DFT results

DFT (r2SCAN) predicts that Ag6SeSF2 (P1) (remark: without LO-TO splitting) has a top zone-centre optical mode of 294 cm^-1.

DFT (r2SCAN) predicts that spinel ZnRh2O4 (remark: without LO-TO splitting) has a top zone-centre optical mode of 619 cm^-1.

DFT (r2SCAN) predicts that Co6GaAl5 (Cmmm) (remark: without LO-TO splitting) has a top zone-centre optical mode of 423 cm^-1.

r²SCAN+rVV10 gives Te2SO7 (Pmn2_1) (remark: without LO-TO splitting) a top zone-centre optical mode of 1176 cm^-1.